Calculated properties

## HN(CH3)2 on clean Ni(100), not dissociated, surface concentration 1.04E14 cm-2
rev-vdW-DF2 results
shortest N(adsorbate)-Ni(surface) bond length: 2.03 Å